First-principles data

We ran PET-OMat-S (machine-learned potential) on tetragonal ZrPt6Ag (space group P4/mmm) (+1.2% biaxial strain in the (001) plane) and found that its mean atomic volume is 16.4 Å^3/atom.
When tetragonal Pt4Fe4Ga (space group I4/mmm) is calculated with MACE-MPA-0 (machine-learned potential), the single-crystal elastic constant C44 is 108.2 GPa, the νH is 0.336, the longitudinal sound velocity vl (polycrystalline) is 4.652 km s⁻¹, the aggregate shear-wave velocity VS is 2.312 km s⁻¹ and the Debye temperature from elastic wave velocities is 319.9 K.
When C5H4P2O3Se2 (space group P-1) is calculated with DD-r2SCANH, the calculated direct gap Eg,dir is 3.810 eV.
We ran r2SCAN on theta-alumina (+1.2% uniaxial strain along [100]) and found that its me* is 0.39 mₑ.
When tetragonal Li2MnGeSe4 (space group I-42m) (spins up-up-down) is calculated with r2SCAN50, the largest local spin magnetic moment μ_spin is 4.475 μB and the ΔE vs. the calculation with initially parallel spins is -1.511 meV per Mn atom.
We ran HSEsol on trigonal Nb2C (diniobium carbide) (space group P-3m1) (+3.6% shear strain between [1-100] and [11-20]) and found that its density of states N(E) averaged over approximately EF ± 0.2 eV is 0.218 states/eV per atom, its mean Fermi velocity ⟨vF⟩ is 3.699 10⁵ m/s, its strain energy Es is 7.616 meV per atom and its shear component of the stress tensor is 5.233 GPa.
When hexagonal ScV2 (space group P6/mmm) (+3% biaxial strain in the (0001) plane) is calculated with PBEsol, the density of states N(E) averaged over approximately EF ± 0.2 eV is 1.084 states/eV per atom, the mean Fermi velocity ⟨vF⟩ is 2.601 10⁵ m/s, the strain energy Es is 20.97 meV per atom and the average in-plane normal stress (+ tensile, − compressive) is 6.958 GPa.
When cubic Hf4GaS8 (space group F-43m) is calculated with r2SCAN, the density of states N(E) averaged over approximately EF ± 0.4 eV is 0.389 states/eV per atom.